1. hydroxylated α-cristobalite SiO2(101) with 4.9 single silanols per nm², reaction O-Sn(NMe2)3* + OH → O-Sn(NMe2)2(OH)* + NMe2 (ligand's substitution by a radical; following O-H* + Sn(NMe2)4 → O-Sn(NMe2)3* + HNMe2; the grafted Sn is bonded to one O of the surface), surface supercell of 1.63 nm²: RPBE//r2SCAN+rVV10 (remark: not checked against measurements; the saddle may be that of another motion) TS energy vs. separated reactants -1.35 eV, barrier for the back reaction of the adsorbed products 0.46 eV
2. OH-terminated amorphous Al2O3 (7.2 OH nm⁻²), reaction AlMe3 → AlMe2* + Me* (AlMe3 = trimethylaluminium) at a full inhibitor layer of bis(dimethylamino)dimethylsilane (bound by SiMe2(NMe2)2 + H* → SiC4H12N* + C2H7N; 1.8 per nm²), less one molecule per cell,, supercell area of 1.11 nm²: optB88-vdW//r2SCAN+rVV10 (remark: not checked against measurements; one patch of a glass that a learned potential made; the slab has a lower form) apparent activation energy relative to the separated reactants -1.41 eV, Ea from the adsorbed state 0.34 eV, increase in TS energy caused by the inhibitor, relative to the uninhibited surface, each at its best site -0.23 eV, reaction energy from the separated reactants to the adsorbed products -1.93 eV
3. (2×1)-O/Mo(110) with 1/2 ML of O at 3-fold sites, reaction Ru(dmbd)(CO)3 → Ru(dmbd)(CO)2* + CO* (Ru(dmbd)(CO)3 = tricarbonyl(2,3-dimethylbutadiene)ruthenium), supercell area of 1.12 nm²: optB88-vdW//r2SCAN+rVV10 (remark: r2SCAN+rVV10 missed its lab check on barriers) apparent activation energy relative to the separated reactants -1.73 eV
4. clean W(110), reaction Hf(NMe2)4 → Hf(NMe2)3* + NMe2* (Hf(NMe2)4 = tetrakis(dimethylamido)hafnium) at a full inhibitor layer of isopropanol (bound by iPrOH → C3H7O* + ½ H2; 4.0 per nm²), supercell area of 1.48 nm²: rev-vdW-DF2//r2SCAN+rVV10 (remark: not checked against measurements; from a constrained structure, not a true saddle) apparent activation energy relative to the separated reactants 1.92 eV, Ea from the adsorbed state 2.51 eV, increase in TS energy caused by the inhibitor, relative to the uninhibited surface, each at its best site 4.92 eV
5. clean Cu(111), reaction RuO4 → RuO4* (between the inhibitors) at a full inhibitor layer of aniline (bound by aniline → C6H6N* + ½ H2; 5.4 per nm²), less one molecule per cell,, supercell area of 1.48 nm²: rev-vdW-DF2//r2SCAN+rVV10 (remark: not checked against measurements; the top may be a constrained point on the way into the layer) apparent activation energy relative to the separated reactants 0.56 eV
6. bare Ru(0001), reaction [I]* + Ru(EtCp)2 → EtCp* + [I]Ru(EtCp) (Ru(EtCp)2 = bis(ethylcyclopentadienyl)ruthenium) at a full inhibitor layer of iodoethane (bound by EtI → C2H4* + I* + ½ H2; 2.5 per nm²), 1.57 nm² cell: optB88-vdW//r2SCAN+rVV10 (remark: not checked against measurements; from a constrained structure, not a true saddle) apparent activation energy relative to the separated reactants 2.03 eV, Ea from the adsorbed state 3.08 eV
7. a-Si3N4 slab terminated by NH2 (4.3 nm⁻²) and NH (4.3 nm⁻²), reaction Ta(NtBu)(NMe2)3 → TaC10H27N4* (in which the surface's N-Si bond parts; Ta(NtBu)(NMe2)3 = (tert-butylimido)tris(dimethylamido)tantalum), supercell area of 1.16 nm²: ωB97M-V//r2SCAN+rVV10 (remark: r2SCAN+rVV10 missed its lab check on barriers; its edge-sharing tetrahedra may be unusually reactive; one patch of a glass that a learned potential made; the slab has a lower form) apparent activation energy relative to the separated reactants -0.05 eV
8. OH-terminated amorphous HfO2 (6.7 OH nm⁻²), reaction [C4H10O3P]H* + Hf(NMe2)4 → [C4H10O3P]Hf(NMe2)3* + HNMe2 (Hf(NMe2)4 = tetrakis(dimethylamido)hafnium) at a full inhibitor layer of butylphosphonic acid (bound by BuPO3H2 + OH* → PC4H10O3* + H2O; 3.3 per nm²), supercell area of 1.19 nm²: rev-vdW-DF2//r2SCAN+rVV10 (remark: not checked against measurements; from a constrained structure, not a true saddle; one patch of a glass that a learned potential made; the top may be a constrained point on the way into the layer) apparent activation energy relative to the separated reactants -0.35 eV